{"compound": "rutile VO2", "space_group": "P42/mnm", "system": "(100) surface, 11.3 Å film", "method": "r²SCAN", "mean distance to the nearest neighbour [Å]": 1.849, "distance between the film's outermost nuclei [Å]": 11.04, "shortest distance between two atoms [Å]": 1.739}
{"compound": "Fe3PtPd2", "space_group": "P4/mmm", "system": "(110) surface, 3.8 Å film", "method": "PBE", "mean distance to the nearest neighbour [Å]": 2.550, "distance between the film's outermost nuclei [Å]": 1.940, "shortest distance between two atoms [Å]": 2.482}